crystal; space group; method; result
GaMn2N; P63/mmc; r²SCAN; magnetization M 0.00 μB per atom
Bi3O7Ta; P-1; r²SCAN; "m_e* at 14° from [101] 0.96 m0; m_e* at 22° from [01−1] 1.9 m0; m_e* at 10° from [1−1−1] 2.3 m0"
BeLa3S7Sb; P63; r²SCAN; "S 3p PDOS per atom integrated over occupied states 4.7; band center ε_3p − E_VBM of occupied S states -2.51 eV"
FLiMnO4P; P-1; r2SCAN+U shifted to the HSE06 gap; "long-wavelength refractive index 1.75; electronic dielectric constant 3.05; real refractive index (589 nm) 1.79; birefringence Δn at long wavelengths 0.200; Δn at 589 nm 0.241; Abbe number (ν_d) 23"